DFT results

Ir self-diffusion along the coincidence interface of Ir(111) with two sheets of graphene (matched at 13:16 surface cells, rotated by 13.9°, graphene strained by -0.5% and -0.5%) was studied in RPBE+D4 (remark: the same calculation in r2SCAN missed its lab check; an idealized interface), where its Ir vacancy formation energy equals 1.98 eV and its E^f_SIA (Ir) equals 1.76 eV. B3-type Al₀.₇₅Sc₀.₂₅N with Ga at 16.7% cation-site occupancy (unstressed, disorder represented by a single Al₂₈Sc₁₂Ga₈N₄₈ quasirandom cell) was studied in HSE06 on r²SCAN+rVV10 geometries (remark: not checked against measurements), where its total energy relative to the wurtzite structure equals 93.9 meV per formula unit. the reaction CNH* → NH* + C* on Ir(111) was studied in optB88-vdW//rev-vdW-DF2 (remark: not checked against measurements), where its ΔEr (each adsorbed species calculated separately) equals -0.14 eV. Within r²SCAN on HSE06 geometries, Ga on N's site in wurtzite GaN (space group P63mc) (charge +2, spin 1, about C3v symmetry) is found to have a sum of Ga atomic spin populations of 1.28 electrons and a sum of N atomic spin populations of 0.72 electrons.